formula  symmetry  theory  E_form [eV atom⁻¹]
Cl3Cs2F3Ga2  R3m  PET-MAD-S 1.6+D3(BJ) (machine-learned potential)  -2.2